RbLa2AgSe4 (R-3m) by hybrid DFT (HSE06) => theoretical least direct gap 2.99 eV
MnNiBe2 (Fm-3m, #225), transition: Curie by DFT (PBE) => energy of disordered spins above the order 126 meV per spin, share of their size that disordered spins keep 94 %, change of pressure as the spins disorder -0.5 GPa
NiMnO(AsO4) (C2/c, #15) by DFT (r2SCAN) => largest atomic moment 3.33 μB, magnetisation 0.25 T, lead of parallel spins over the best other order -18 meV per magnetic atom
Na7Co2O8 (Pm, #6) by DFT (r2SCAN) (remark: the magnetic order is undecided) => magnetic moment 0.53 μB per atom